compound	space group	case	theory	remark	result
InAl₃As₃Sb	P1, triclinic	Sb_Al× defect (next to 2 As and 2 Sb), periodic cell with 32 atoms	r²SCAN+rVV10	-	calculated largest Eg near the Fermi energy 0.761 eV; calculated energy gap between occupied and unoccupied states 0.291 eV
CoNi4	I4/m	-	HISS	doubtful: the cells may be in different spin or electronic states, so their differences needn't come from the stated change	electronic DOS in a window of about ±0.2 eV centered on the Fermi energy 0.246 states/eV per atom; spin polarization around the Fermi energy -20.12 %; largest on-site spin moment 2.239 μ_B
In₂GaAs₃	P2₁, monoclinic	-	r2SCAN	-	lattice parameter a 4.199 Å; b-axis lattice constant 6.914 Å; c-axis length 11.15 Å
Rb3Mn2Br7	I4/mmm	neutral Br vacancy (site 1 of 3), 24-atom cell, from the pure elements	r²SCAN+rVV10	not the ground state	defect formation enthalpy ΔHf 3.83 eV